- C3H9In (R-3): r2SCAN+rVV10 d_NN(C–H) 1.09 angstrom, d_NN(In–C) 2.17 angstrom
- SrRh2H8 (Cmmm): r²SCAN d_NN(Rh–H) 1.72 angstrom, H–H nearest-neighbor distance 1.91 angstrom, d_NN(Sr–H) 2.52 angstrom
- NaTlB2Br8 (R-3): r2SCAN+rVV10 d_NN(B–Br) 2.01 angstrom, d_NN(Na–Br) 2.98 angstrom, d_NN(Tl–Br) 3.55 angstrom
- CsHg2AuBr8 (P-1): r2SCAN+rVV10 d_NN(Au–Br) 2.46 angstrom, d_NN(Hg–Br) 2.47 angstrom, d_NN(Cs–Br) 3.54 angstrom
- BaZn2In (R3m): r²SCAN Zn–Zn nearest-neighbor distance 2.58 angstrom, d_NN(Zn–In) 2.88 angstrom, d_NN(Ba–In) 3.58 angstrom
- CuAuS4 (P2/c): r²SCAN S–S nearest-neighbor distance 2.08 angstrom, d_NN(Cu–S) 2.30 angstrom, d_NN(Au–S) 2.40 angstrom
- La10Os2Br15 (P-1): r2SCAN+rVV10 d_NN(La–Os) 2.74 angstrom, d_NN(La–Br) 3.00 angstrom
- MgReF6 (R-3): r²SCAN d_NN(Re–F) 1.96 angstrom, d_NN(Mg–F) 1.98 angstrom
- AcTaS4 (I41/amd): r2SCAN+rVV10 d_NN(Ta–S) 2.26 angstrom, d_NN(Ac–S) 3.04 angstrom
- NaAlCr2O8 (C2/m): r²SCAN d_NN(Cr–O) 1.59 angstrom, d_NN(Al–O) 1.88 angstrom, d_NN(Na–O) 2.43 angstrom
- MgCuAu14 (P4/mmm): r²SCAN Au–Au nearest-neighbor distance 2.85 angstrom, d_NN(Cu–Au) 2.85 angstrom, d_NN(Mg–Au) 2.86 angstrom
- NH4PO2F2 (Pnma): r2SCAN+rVV10 d_NN(N–H) 1.02 angstrom, d_NN(P–O) 1.48 angstrom, d_NN(P–F) 1.56 angstrom
- CaAgAl (Imma): r²SCAN Al–Al nearest-neighbor distance 2.79 angstrom, d_NN(Ag–Al) 2.81 angstrom, d_NN(Ca–Al) 3.26 angstrom
- SrCa2Au3 (P4/mmm): r²SCAN d_NN(Ca–Au) 3.10 angstrom, d_NN(Sr–Au) 3.31 angstrom
- Hg2ReF6 (Cmmm): r2SCAN+rVV10 d_NN(Re–F) 1.89 angstrom, Hg–Hg nearest-neighbor distance 2.72 angstrom
- Cs2PtBrCl5 (I4mm): r2SCAN+rVV10 d_NN(Pt–Cl) 2.34 angstrom, d_NN(Pt–Br) 2.47 angstrom, d_NN(Cs–Cl) 3.61 angstrom
- KCu4MgV3O13 (P2_1/m): r²SCAN d_NN(V–O) 1.66 angstrom, d_NN(Cu–O) 1.90 angstrom, d_NN(Mg–O) 2.01 angstrom, d_NN(K–O) 2.78 angstrom
- MoSi2-type Au2Al: r²SCAN d_NN(Au–Al) 2.73 angstrom
- CaLa3Mg2 (P4/mmm): r²SCAN d_NN(La–Mg) 3.41 angstrom, d_NN(Ca–La) 3.85 angstrom
- TaNiIrZn (F-43m): r²SCAN d_NN(Ni–Zn) 2.64 angstrom, d_NN(Ta–Ir) 2.64 angstrom, d_NN(Ta–Ni) 2.64 angstrom
- Ba2V(BO3)2 (C2/m): r2SCAN+U d_NN(B–O) 1.38 angstrom, d_NN(V–O) 2.16 angstrom, d_NN(Ba–O) 2.73 angstrom
- VNi3Pt6 (P21/m): r²SCAN d_NN(Ni–Pt) 2.59 angstrom, d_NN(V–Pt) 2.65 angstrom
- ZrMn4Al (F-43m): r²SCAN Mn–Mn nearest-neighbor distance 2.48 angstrom, d_NN(Mn–Al) 2.94 angstrom, d_NN(Zr–Mn) 2.94 angstrom
- YMnIrSi2 (I-4m2): r²SCAN Si–Si nearest-neighbor distance 2.40 angstrom, d_NN(Ir–Si) 2.42 angstrom, d_NN(Mn–Si) 2.42 angstrom, d_NN(Y–Si) 3.05 angstrom
- C13H17ClN4O (P-1): r2SCAN+rVV10 d_NN(H–N) 1.02 angstrom, d_NN(C–H) 1.08 angstrom, d_NN(C–O) 1.23 angstrom, d_NN(C–N) 1.34 angstrom, N–N nearest-neighbor distance 1.34 angstrom, C–C nearest-neighbor distance 1.37 angstrom
- C11H12O5 (P-1): r2SCAN+rVV10 d_NN(C–H) 1.09 angstrom, d_NN(C–O) 1.20 angstrom, C–C nearest-neighbor distance 1.50 angstrom
- BaSr2Ag2 (P2_1/m): r²SCAN Ag–Ag nearest-neighbor distance 3.01 angstrom, d_NN(Sr–Ag) 3.27 angstrom, d_NN(Ba–Ag) 3.35 angstrom
- HgC4N2H4Br2 (Imma): r2SCAN+rVV10 d_NN(C–H) 1.08 angstrom, N–N nearest-neighbor distance 1.32 angstrom, d_NN(Hg–N) 2.44 angstrom, d_NN(Hg–Br) 2.81 angstrom
- KLuGeS4 (P21): r2SCAN+rVV10 d_NN(Ge–S) 2.18 angstrom, d_NN(Lu–S) 2.73 angstrom, d_NN(K–S) 3.14 angstrom
- ordered Hf0.2Ti0.8Te2 (P-3m1): r2SCAN+rVV10 d_NN(Ti–Te) 2.77 angstrom, d_NN(Hf–Te) 2.86 angstrom
- Ca2CuIn6Sn2 (P4/mmm): r²SCAN d_NN(Cu–In) 2.76 angstrom, In–In nearest-neighbor distance 3.02 angstrom, d_NN(Ca–Sn) 3.27 angstrom
- C20H36NiS8 (P-1): r2SCAN+rVV10 d_NN(C–H) 1.09 angstrom, C–C nearest-neighbor distance 1.40 angstrom, d_NN(C–S) 1.70 angstrom, d_NN(Ni–S) 2.11 angstrom